Q: What does DFT-PBEsol give for CuAg (Pmma)?
A: The lowest zone-center optical phonon frequency (negative if imaginary) is 77.91 cm-1, the reflectivity at 589 nm is 70.09 %, the real part of the complex refractive index at 589 nm is 1.185, the absorption index k at 589 nm is 3.328 and the absorption index k at 193 nm is 1.337.

Task: estimate the DFT-PBEsol result for YSc2Sn4 intermetallic (No. 71).
Answer: lowest zone-center optical phonon frequency (negative if imaginary) 15.24 cm-1

Q: What does DFT-r2SCAN give for lithium niobium telluride (LiNbTe2) (No. 194)?
A: The lowest zone-center optical phonon frequency (negative if imaginary) is 35.45 cm-1.

Q: What does Stillinger-Weber (force field) give for Cd4ZnSTe4 (No. 8)?
A: The lowest zone-center optical phonon frequency (negative if imaginary) is 57.26 cm-1.